{"formula": "NiAl", "sg": "Pm-3m, #221", "case": "I at a vacancy trap on the Ni sublattice, I coordinated by 8 Al and 6 Ni", "xc": "r2SCAN", "QTAIM atomic charge q(I) [e]": -1.28, "I Bader volume [Å³]": 24.1}
{"formula": "bare Si(100), with buckled dimers (p(2×2))", "case": "I atom (bonded to Ti, and to Si of the surface; one of 3 alike) of intact adsorbed TiI4, coverage 0.85 per nm²", "xc": "r²SCAN on r²SCAN+rVV10 geometries", "remark": "at best metastable, as a reacted form is lower", "ground-state Bader charge of I [e]": -0.46, "max–min spread in initial-state I 3d5/2 chemical shifts among like atoms [eV]": 0.40}
{"formula": "clean (100) surface of TiN", "case": "I atom (bonded to Ti of the surface; one of 4 alike) of intact adsorbed SiI4, coverage = 0.86/nm2", "xc": "r²SCAN on r²SCAN+rVV10 geometries", "remark": "partly dissociated, with a bond stretched by over 18%; at best metastable, as a reacted form is lower", "ground-state Bader charge of I [e]": -0.51, "Q_Bader of I (final state, incl. core-hole charge) [e]": 0.01, "ΔN_Bader of the adsorbate (core-hole state minus ground state, overestimates charge transfer)": 0.71}
{"formula": "bare monoclinic ZrO2(-111)", "case": "I atom (bonded to Hf, and to Zr of the surface; I-Hf 2.95 Å, I-surface Zr 3.06 Å) of intact adsorbed HfI4, coverage 0.75 per nm²", "xc": "r²SCAN on r²SCAN+rVV10 geometries", "ground-state Bader charge of I [e]": -0.58, "Q_Bader of I (final state, incl. core-hole charge) [e]": 0.06, "ΔN_Bader of the adsorbate (core-hole state minus ground state, overestimates charge transfer)": 0.21}